Calculated properties

monoclinic Bi3AsTe3 (P2_1/m, no. 11); PET-OMAD-S (machine-learned potential); E_f -0.10 eV per atom
Cd4Hg3Se3Te4 (Cm), neutral Te vacancy (site 3 of 4), 42-atom cell, from the pure elements; HSE06 hybrid DFT (remark: doubtful: it includes the strain energy of another functional's geometry); formation energy 1.56 eV
tetragonal ordered ZnTe0.25Se0.75 (I4mm, no. 107); rVV10; E_f -0.44 eV per atom
cubic Fe2Al3Si (Fd-3m, no. 227), gallium on the aluminum site, 1 out of 12; r2SCAN meta-GGA; lattice parameter along the a axis 10.67 Å; average distance from the dopant site to its 14 nearest neighbors 2.769 Å; relative change in mean atomic volume 0.028 %
tetragonal ordered LaP0.5As0.5 (P4/mmm, no. 123); PET-OMat-S (machine-learned potential); E_f -1.57 eV per atom
magnesium acetylide, (110) slab, ca. 14 Å thick, outermost carbon exchanged for germanium; HSEsol; ionisation energy 5.89 eV
Ru7CuAl6 (P4/mmm), Ge substituting for Al (site 2 of 3), 16.7% Ge; DFT (PBEsol); N(E) within ~0.4 eV of EF 0.826 states/eV per atom
trigonal TiPt2S2Se4 (P-3m1, no. 164); N12-SX (remark: doubtful: the average over energy may be far from the value at the Fermi level itself, and can even change the other way); N(E) within ~0.4 eV of EF 0.186 states/eV per atom
tetragonal Ti4Ru5Ge (P4/mmm, no. 123), (101) surface, slab thickness = 9.0 Å; DFT (PBEsol); electron work function 3.75 eV
orthorhombic CaMgN12 (F222, no. 22); DFT (PBEsol); average volume per atom 11.9 Å^3/atom
Ba5As3 (P63/mcm); PET-MAD-S 1.6 (machine-learned potential); E_f -1.26 eV per atom
orthorhombic ordered Cs0.2Rb0.8Br (Immm, no. 71), strontium on the rubidium site (site 2 of 2), 1 out of 12; HSE06 hybrid DFT; calculated largest spacing between adjacent energy levels near the Fermi level 5.165 eV; calculated energy gap between occupied and unoccupied states 0.000 eV
Zr2O (P-31m); HISS; N(E) within ~0.4 eV of EF 0.255 states/eV per atom
cubic ordered ZnSe0.25Te0.75 (P-43m, no. 215), neutral tellurium antisite on the selenium site, calculated in a cell of 32 atoms; HSE06 hybrid DFT; calculated largest spacing between adjacent energy levels near the Fermi level 2.122 eV; calculated energy gap between occupied and unoccupied states 2.122 eV
trigonal RhCo (P-3m1, no. 164); SOGGA (remark: doubtful: it includes the strain energy of another functional's geometry); E_f 0.09 eV per atom
tetragonal La2AgCu3Al4 (P-4m2, no. 115), platinum on the silver site, 1 out of 4; OFR2 (remark: doubtful: it includes the strain energy of another functional's geometry); energy of substitution -1.86 eV
rhombohedral Y6UO12 (R-3, no. 148), neutral lithium interstitial defect, calculated in a cell of 38 atoms; LDA+U; total spin moment ms of the cell 1 μ_B; maximum spin magnetic moment on a single atom 0.446 μ_B
tetragonal UMn4P2 (P4_2/mnm, no. 136), (001) surface, slab thickness = 5.4 Å; DFT (PBEsol) (remark: doubtful); calculated electronic band gap 0.00 eV
orthorhombic Pb7S5SeTe (Imm2, no. 44); HSE06 hybrid DFT (remark: doubtful: it includes the strain energy of another functional's geometry); E_f -0.52 eV per atom
monoclinic ordered Hg0.5Zn0.5Se0.25Te0.75 (Pm, no. 6), chlorine on the selenium site (site 1 of 2), 1 out of 4; DFT-LDA (remark: doubtful: it includes the strain energy of another functional's geometry); energy of substitution 0.22 eV
tetragonal ordered YTa0.5Nb0.5Si (P-4m2, no. 115); HSE06 hybrid DFT; N(E) within ~0.4 eV of EF 0.652 states/eV per atom
monoclinic ordered Cd0.4Zn0.6Se0.1S0.3Te0.6 (Cm, no. 8); PET-MAD-S 1.6+D3(BJ) (machine-learned potential); E_f -0.65 eV per atom
monoclinic SrCu3Ge2 (C2/m, no. 12), (100) surface, slab thickness = 14.2 Å; r2SCAN meta-GGA; average nearest-neighbour interatomic distance 2.536 Å; distance between the top and bottom atomic planes of the slab 12.64 Å; shortest interatomic distance d_min 2.329 Å
ceria (cerium dioxide), (111) surface, slab thickness = 6.2 Å; r2SCAN meta-GGA; E_vac − E_CBM 4.38 eV [lab value: CeO2 (Fm-3m): electron affinity = 4 eV (from conduction band minimum versus vacuum)]
Y6Ru5Ag (Immm), (001) surface, 21.5 Å film; r2SCAN meta-GGA; calculated electronic band gap 0.00 eV
orthorhombic ordered GaP0.25As0.25Sb0.5 (Amm2, no. 38), neutral missing gallium atom (next to 1 As, 1 P and 2 Sb), supercell size: 32 atoms, reference: pure elements; DFT (PBEsol) (remark: doubtful); formation energy 2.17 eV
tetragonal ScHfCoZn (P4mm, no. 99); HSE06 hybrid DFT; net magnetic moment μ 0.19 μ_B/atom
monoclinic Ba2GeTe5 (Cm, no. 8), neutral missing tellurium atom (site 2 of 4), supercell size: 32 atoms, reference: pure elements; optB88-vdW (remark: doubtful: it includes the strain energy of another functional's geometry); formation energy 0.16 eV
monoclinic Ca2NbN3 (C2/c, no. 15), (001) surface, slab thickness = 10.5 Å; TASK; calculated electronic band gap 2.71 eV
rhombohedral MnCo3 (R-3m, no. 166), (0001) surface, slab thickness = 3.9 Å; r2SCAN meta-GGA; electron work function 4.72 eV
Ga3Al2As3Sb2 (C2), Se substituting for As (next to 4 Al), 1 in 9; r2SCAN meta-GGA (remark: doubtful); energy of substitution 0.49 eV
orthorhombic ordered Zr0.5Ti0.5O2 (Pmn2_1, no. 31); mBEEF; average volume per atom 12.9 Å^3/atom